DFT results

According to G0W0@r²SCAN, C26H26O2N10S14 in P-1 has a theoretical excess of the least direct gap over the band gap by G0W0, before the exciton of 0.17 eV.

According to G0W0@r²SCAN, K4GeO3(NH2)2 in P21/c has a theoretical excess of the least direct gap over the band gap by G0W0, before the exciton of 0.02 eV.